DFT results

Within PBEsol ΔSCF on r2SCAN+rVV10 geometries, a surface Ta atom (bonded to 14 Ta, and to N of the adsorbate; 2.2 Å below the adsorbate-free surface's top heavy atom) beside reacted NO (split into N (on Ta) and O (on Ta)) on Ta(110) (clean surface) (0.81 nm⁻² coverage) (remark: other products may be lower) is found to have a core-level Ta 4f7/2 binding energy (from the Fermi level, calibrated to one measured line) of 21.98 eV and a core-level Ta 4f7/2 binding-energy shift (relative to the substrate's own line) of 0.41 eV.

Within RPBE ΔSCF on r2SCAN+rVV10 geometries, a surface Ta atom (bonded to 5 N, and to O of the adsorbate; 0.6 Å below the adsorbate-free surface's top heavy atom; one of 4 alike) beside intact adsorbed dicobalt hexacarbonyl tert-butylacetylene on bare cubic TaN(100), distorted (coverage 0.65 per nm²) (remark: its lab check passed, but had no case like this; the thin slab distorts; the surface is metastable, as it has a lower form; a lower magnetic state wasn't used; partly dissociated, with a bond stretched by over 18%; the slab is probably too thin, so it may be 0.4 eV off; its calibration, in a metal, may not carry over) is found to have a core-level Ta 4f7/2 binding energy (from the Fermi level, calibrated to one measured line) of 23.91 eV.

A Ta atom (in C8H21N3Ta; bonded to 3 N, and to N of the surface) of the adsorbed product of the step N-Ta(NtBu)(NEt2)2* + NH3 → N-Ta(NtBu)(NH2)(NEt2)* + HNEt2 (earlier: Ta(NtBu)(NEt2)3 binds at N-H and loses NEt2 as HNEt2) on β-Si3N4(0001) (6.0 NH2/nm², 6.0 NH/nm²) (0.67 nm⁻² coverage) was studied in r2SCAN ΔSCF on r2SCAN+rVV10 geometries (remark: its lab check passed, but had no case like this; its calibration, in a metal, may not carry over; the product may have lower forms; less sure for a transition metal in a compound), where its core-level Ta 4f7/2 binding energy (from the vacuum level of the adsorbate-free surface, calibrated to one measured line) equals 28.43 eV.

A Ta atom (in Cl4Ta; bonded to 4 Cl, and to 2 O of the surface) of the adsorbed product of the step O-H* + TaCl5 → O-TaCl4* + HCl on hydroxylated monoclinic ZrO2(-111), with 4.5 bridging OH per nm² (coverage 0.75 per nm²) was studied in PBEsol ΔSCF on r2SCAN+rVV10 geometries (remark: its lab check passed, but had no case like this; its calibration, in a metal, may not carry over; the product may have lower forms; less sure for a transition metal in a compound), where its core-level Ta 4f7/2 binding energy (from the vacuum level of the adsorbate-free surface, calibrated to one measured line) equals 30.42 eV.